First-principles data

- freestanding (010)-oriented antipolar Pbca Hf0.5Zr0.5O2 thin film with a thickness of 6 cation layers, indexed on a 10.0 × 5.2 × 5.1 Å cell, Hf and Zr in alternate planes, at +3% biaxial strain, bare: r2SCAN+rVV10 (remark: not checked against measurements; it may have no barrier to the lower form; only metastable) average bond length of 2-fold coordinated O at the surface with the higher vacuum level 1.96 angstrom, mean QTAIM charge of O coordinated by 2 cations at the surface with the higher vacuum level -1.21 e, average bond length of 3-fold coordinated O at the surface with the higher vacuum level 2.16 angstrom, mean QTAIM charge of O coordinated by 3 cations at the surface with the higher vacuum level -1.35 e
- unsupported 5-cation-layer HfO2 (111) slab cleaved from the monoclinic P21/c phase, 1×2 cell, bare: r2SCAN+rVV10 (remark: not checked against measurements) mean bond length of surface oxygen with 2 cation neighbours 1.99 angstrom, mean Bader charge qB of μ_2-O at the surface -1.26 e, mean bond length of surface oxygen with 3 cation neighbours 2.14 angstrom, mean Bader charge qB of μ_3-O at the surface -1.33 e, mean bond length of surface oxygen with 4 cation neighbours 2.20 angstrom, mean Bader charge qB of μ_4-O at the surface -1.34 e
- vacuum-separated ZrO2 (111) slab containing 3 cation planes and constructed from the non-centrosymmetric orthorhombic structure (space group Pca2_1), polar axis c, 1×2 cell, with 1 × (O²⁻ added on the positive face and O²⁻ taken off on the negative face) per 92 Å² cell: r2SCAN+rVV10 (remark: not checked against measurements) average bond length d_avg of O coordinated to 2 metal atoms at the surface with negative polarization charge 2.01 angstrom, mean Bader charge on O atoms coordinated to 2 cations on the negatively poled surface -1.27 e, average bond length d_avg of O coordinated to 3 metal atoms at the surface with negative polarization charge 2.16 angstrom, mean Bader charge on O atoms coordinated to 3 cations on the negatively poled surface -1.34 e, average bond length d_avg of O coordinated to 4 metal atoms at the surface with negative polarization charge 2.19 angstrom, mean Bader charge on O atoms coordinated to 4 cations on the negatively poled surface -1.35 e